First-principles data

When Fe₃PtNi₄ (C2/m) is calculated with PET-OMat-S (machine-learned potential), the shear modulus (Hill average) is 80.95 GPa, the Young's modulus (Hill average) is 209.1 GPa, the Poisson's ratio (Hill average) is 0.292, the longitudinal speed of sound in a polycrystal is 5.121 km/s, the transverse speed of sound in a polycrystal is 2.778 km/s and the elastic Debye temperature is 405.1 K.